{"compound": "intermetallic SrZr₂Pt₂", "space_group": "I4/mmm, no. 139", "system": "Ptᵢ× defect, pure-element reservoirs, 25-atom supercell", "method": "PET-MAD-S 1.6 (machine-learned potential)", "formation energy E_f [eV]": -0.71}
{"compound": "LaPdGaN", "space_group": "P4/nmm", "system": "neutral Pd vacancy, 32-atom cell", "method": "r2SCAN+SOC", "density of states N(E) averaged over approximately EF ± 0.4 eV [states/eV per atom]": 0.344}
{"compound": "La₄SnAsS₂", "space_group": "P2/m, no. 10", "system": "P(As) defect, on 1 of 4 sublattice sites", "method": "HISS", "density of states N(E) averaged over approximately EF ± 0.4 eV [states/eV per atom]": 0.243}
{"compound": "intermetallic RuCu", "system": "(112̄0) surface slab, t ≈ 8 Å, outermost Ru atoms replaced with Ir", "method": "LDA", "calculated Eg [eV]": 0.00}
{"compound": "SrB2C2", "space_group": "P4/mbm", "system": "(100) surface, 5.4 Å film", "method": "r2SCAN", "average nearest-neighbor distance [Å]": 1.682, "separation of the film's two opposite outermost atomic planes [Å]": 4.333, "minimum distance between any two atoms [Å]": 1.417}
{"compound": "ordered Ba₀.₅Sr₀.₂₅Ca₀.₂₅", "space_group": "R3m, no. 160", "system": "(112̄0) facet, 8.3 Å thick film", "method": "HSE06", "calculated Eg [eV]": 0.00}
{"compound": "intermetallic Ba₂PtNi", "space_group": "R3m, no. 160", "system": "v(Ni)× defect, 28 atoms per supercell", "method": "PBEsol", "density of states N(E) averaged over approximately EF ± 0.4 eV [states/eV per atom]": 0.867, "total spin moment ms of the cell [μ_B]": 0.000, "highest spin moment of any atom [μ_B]": 0.000}
{"compound": "Co2Cu2Al", "space_group": "I4/mmm", "method": "HSE06", "calculated Eg [eV]": 0.00}
{"compound": "Ba₄Li₃AgCu₄As₈", "space_group": "I4̄2m, no. 121", "method": "MS0", "density of states N(E) averaged over approximately EF ± 0.4 eV [states/eV per atom]": 0.371}
{"compound": "MoAs₂ (molybdenum arsenide)", "space_group": "Cmc2₁, no. 36", "system": "(100) facet, 9.7 Å thick film", "method": "r2SCAN+SOC", "density of states N(E) averaged over approximately EF ± 0.2 eV [states/eV per atom]": 0.676}
{"compound": "Sr₂AlNbO₆ (strontium aluminum niobium oxide)", "space_group": "Fm3̄m, no. 225", "system": "As(Nb) defect, on 1 of 4 sublattice sites", "method": "vdW-DF3-opt1", "substitution energy E_sub [eV]": 5.95}
{"compound": "V4ZnGeC2", "space_group": "P-6m2", "method": "PBEsol", "remark": "without LO-TO splitting", "highest phonon wavenumber at q = 0 (without LO–TO splitting) [1/cm]": 726}